Calculations on a germanium–vacancy defect pair (Ge_Al–Vac_N) in w-aluminum nitride (charge -3, spin 1/2, about Cs symmetry, nucleus: Al with 3 N at 1.91 to 1.92 Å and 1 Ge at 2.37 Å, 2.37 Å from the atom with the most spin) with PBEsol on HSE06 geometries (remark: the isotropic part lacks core polarization) yield an isotropic ²⁷Al hyperfine coupling a of -12.2 MHz and an axial ²⁷Al hyperfine coupling b (A∥ = a + 2b) of 1.20 MHz. Calculations on a hafnium–vacancy defect pair (Hf_Al–Vac_Al) in theta-aluminum oxide in C2/m, #12 (charge -1, spin 1/2, on the Al site with 4 O at a mean 1.77 Å and the Al site with 6 O at a mean 1.93 Å, about Cs symmetry, nucleus: Al with 4 O at 1.75 to 1.80 Å, 3.13 Å from the atom with the most spin, mean of 2 alike) with hybrid DFT (HSE06) (remark: the isotropic part lacks core polarization) yield an isotropic ²⁷Al hyperfine coupling a of -1.15 MHz and an axial ²⁷Al hyperfine coupling b (A∥ = a + 2b) of 0.58 MHz.